At the PET-OMat-S (machine-learned potential) level, Ba3La3AlGa2Si3 (C2) (on the lattice of Ca3La3AlGa2Si3) shows a minimum optical phonon frequency ω$_{min}$ at the Γ point (imaginary modes negative) of 61.23 cm⁻¹.
According to EAM (force field), tetragonal AlPt$_6$Ta (P4/mmm) has a minimum optical phonon frequency ω$_{min}$ at the Γ point (imaginary modes negative) of 65.05 cm⁻¹.
According to DFT (r2SCAN), InAl3AsSb3 (P3m1) has a minimum optical phonon frequency ω$_{min}$ at the Γ point (imaginary modes negative) of 34.51 cm⁻¹.
At the MACE-MPA-0 (machine-learned potential) level, TiCu3 (Pm-3m) shows a minimum optical phonon frequency ω$_{min}$ at the Γ point (imaginary modes negative) of 125.0 cm⁻¹.
At the DFT (PBEsol) level, tetragonal ZnLi$_2$SiS$_4$ (I$\bar{4}$) shows a minimum optical phonon frequency ω$_{min}$ at the Γ point (imaginary modes negative) of 104.7 cm⁻¹, an orientationally averaged electronic relative permittivity ε$_r$,∞ of 4.811, a direction-averaged n(0) of 2.193 and a refractive index difference n$_e$ − n$_o$ of 0.063.
According to DFT (r2SCAN), MgCd3S3Se (P3m1) (at 1 GPa) has a minimum optical phonon frequency ω$_{min}$ at the Γ point (imaginary modes negative) of 31.41 cm⁻¹, an orientationally averaged electronic relative permittivity ε$_r$,∞ of 5.136 and a direction-averaged n(0) of 2.266.
According to DFT (PBEsol), orthorhombic Cd$_2$MgTe$_3$ (Cmc2$_1$) (in the MgHg$_2$Te$_3$ lattice) has a minimum optical phonon frequency ω$_{min}$ at the Γ point (imaginary modes negative) of 29.62 cm⁻¹.
According to DFT (LDA), monoclinic ordered GaTe$_{0.75}$Se$_{0.25}$ (Pm) ([100], [010] shear strain component = +4.5%) has a minimum optical phonon frequency ω$_{min}$ at the Γ point (imaginary modes negative) of 46.99 cm⁻¹.
At the DFT (r2SCAN) level, orthorhombic ordered Mg$_{0.6}$Zn$_{0.2}$Cd$_{0.2}$ (Imm2) (at p = 2 GPa) shows a minimum optical phonon frequency ω$_{min}$ at the Γ point (imaginary modes negative) of 39.98 cm⁻¹.
According to HSE03+SOC, monoclinic SnCsFBr$_2$ (P2$_1$/m) (at p = 1.5 GPa) has a minimum optical phonon frequency ω$_{min}$ at the Γ point (imaginary modes negative) of 19.29 cm⁻¹.
At the hybrid DFT (HSE06) level, orthorhombic Ti$_3$N (Cmmm) (in the Ti$_3$O lattice) shows a minimum optical phonon frequency ω$_{min}$ at the Γ point (imaginary modes negative) of 180.5 cm⁻¹.
At the PET-OMat-S (machine-learned potential) level, tetragonal Cu$_3$Ag$_5$ (P4/mmm) (uniaxial [110] strain of +1.5%) shows a minimum optical phonon frequency ω$_{min}$ at the Γ point (imaginary modes negative) of 47.23 cm⁻¹.
According to DFT (r2SCAN), tetragonal NiCo$_4$Sc$_5$ (P4/mmm) (+2.4% strain along the [100] axis, no transverse cell relaxation) has a minimum optical phonon frequency ω$_{min}$ at the Γ point (imaginary modes negative) of 62.91 cm⁻¹.
At the DFT (r2SCAN) level, orthorhombic YCaC$_4$ (Cmmm) (uniaxial [001] strain of +1%) shows a minimum optical phonon frequency ω$_{min}$ at the Γ point (imaginary modes negative) of 100.5 cm⁻¹.
According to DFT (PBEsol), trigonal Ag$_3$RbTe$_2$ (P$\bar{3}$m1) has a minimum optical phonon frequency ω$_{min}$ at the Γ point (imaginary modes negative) of 38.58 cm⁻¹, an orientationally averaged electronic relative permittivity ε$_r$,∞ of 6.091, a direction-averaged n(0) of 2.468 and a refractive index difference n$_e$ − n$_o$ of -0.180.
According to PET-OMAD-S (machine-learned potential), orthorhombic Zn$_2$MgS$_2$Te (Imm2) has a minimum optical phonon frequency ω$_{min}$ at the Γ point (imaginary modes negative) of 57.49 cm⁻¹, a mean κ$_{lat}$ (T = 300 K) of 8.541 W/m-K and a κ$_l$,avg (300 K, no isotope scattering) of 8.876 W/m-K.
According to DFT (PBEsol), TaPt5 (Cmmm) (at 4 GPa) has a minimum optical phonon frequency ω$_{min}$ at the Γ point (imaginary modes negative) of 100.0 cm⁻¹.
According to DFT (r2SCAN), InGa2AlAs4 (Cm) (on the lattice of InGa2AlP4) has a minimum optical phonon frequency ω$_{min}$ at the Γ point (imaginary modes negative) of 40.94 cm⁻¹, an orientationally averaged electronic relative permittivity ε$_r$,∞ of 9.814 and a direction-averaged n(0) of 3.133.
At the SevenNet-l3i5+D3(BJ) (machine-learned potential) level, trigonal Mo$_3$WSe$_4$Te$_4$ (P3m1) shows a minimum optical phonon frequency ω$_{min}$ at the Γ point (imaginary modes negative) of 10.38 cm⁻¹.
According to r2SCAN+D3(BJ)-ATM, orthorhombic ZnNa$_2$KH$_5$ (Immm) has a minimum optical phonon frequency ω$_{min}$ at the Γ point (imaginary modes negative) of 87.82 cm⁻¹, an orientationally averaged electronic relative permittivity ε$_r$,∞ of 3.824 and a direction-averaged n(0) of 1.955.
According to r2SCAN+D3(BJ)-ATM, tetragonal NbLi$_3$O$_4$ (I4/mmm) (+1.5% (110) biaxial strain, out-of-plane dimension fixed) has a minimum optical phonon frequency ω$_{min}$ at the Γ point (imaginary modes negative) of -155.5 cm⁻¹, an orientationally averaged electronic relative permittivity ε$_r$,∞ of 4.500 and a direction-averaged n(0) of 2.121.
According to DFT (PBEsol), tetragonal AlLaLi$_2$O$_4$ (I$\bar{4}$2m) has a minimum optical phonon frequency ω$_{min}$ at the Γ point (imaginary modes negative) of 177.4 cm⁻¹, an orientationally averaged electronic relative permittivity ε$_r$,∞ of 3.851, a direction-averaged n(0) of 1.962 and a refractive index difference n$_e$ − n$_o$ of 0.043.
According to DFT (r2SCAN), monoclinic Al$_2$Ga$_2$Sr$_2$TeS$_7$ (Cm) (uniaxial [100] strain of +2.4%) has a minimum optical phonon frequency ω$_{min}$ at the Γ point (imaginary modes negative) of 46.62 cm⁻¹, an orientationally averaged electronic relative permittivity ε$_r$,∞ of 4.685 and a direction-averaged n(0) of 2.164.
According to SevenNet-0 (machine-learned potential), FeCuAl (P4/nmm) has a minimum optical phonon frequency ω$_{min}$ at the Γ point (imaginary modes negative) of 111.4 cm⁻¹.
According to PET-OMAD-S (machine-learned potential), antifluorite Li$_2$O (+4.5% strain along the [001] axis, no transverse cell relaxation) has a minimum optical phonon frequency ω$_{min}$ at the Γ point (imaginary modes negative) of 405.7 cm⁻¹.
According to PET-MAD-S 1.6 (machine-learned potential), hexagonal InV$_3$C$_2$ (P6$_3$/mmc) has a minimum optical phonon frequency ω$_{min}$ at the Γ point (imaginary modes negative) of 64.66 cm⁻¹.
According to PET-OMat-S (machine-learned potential), tetragonal Al$_2$ZnRhSr (I4mm) has a minimum optical phonon frequency ω$_{min}$ at the Γ point (imaginary modes negative) of 99.69 cm⁻¹.
At the DFT (PBEsol) level, tetragonal Ca$_2$SrNAs (P4/mmm) shows a minimum optical phonon frequency ω$_{min}$ at the Γ point (imaginary modes negative) of 21.07 cm⁻¹.
At the SevenNet-l3i5 (machine-learned potential) level, orthorhombic ScGdO$_3$ (Pnma) (uniaxial [100] strain of +2%) shows a minimum optical phonon frequency ω$_{min}$ at the Γ point (imaginary modes negative) of 68.54 cm⁻¹.
At the DFT (PBEsol) level, rhombohedral ordered Cd$_{0.5}$Hg$_{0.5}$Te (R3m) shows a minimum optical phonon frequency ω$_{min}$ at the Γ point (imaginary modes negative) of 19.30 cm⁻¹.
According to DFT (r2SCAN), tetragonal ordered Ge$_{0.2}$Si$_{0.8}$ (I$\bar{4}$m2) (at p = 1 GPa) has a minimum optical phonon frequency ω$_{min}$ at the Γ point (imaginary modes negative) of 89.07 cm⁻¹.
According to DFT (r2SCAN), Fr6Se2IBr (P-6m2) has a minimum optical phonon frequency ω$_{min}$ at the Γ point (imaginary modes negative) of -26.88 cm⁻¹, an orientationally averaged electronic relative permittivity ε$_r$,∞ of 3.151 and a direction-averaged n(0) of 1.775.